Cl on O's site in dolomite CaMg(CO3)2 in R-3 was studied in r2SCAN with HSE06 band edges, where its (+1/0) thermodynamic transition level above the valence band edge equals 4.28 eV, its (+1/0) thermodynamic transition level below the conduction band edge equals 2.93 eV, its (0/-1) thermodynamic transition level above the valence band edge equals 4.58 eV and its (0/-1) thermodynamic transition level below the conduction band edge equals 2.63 eV.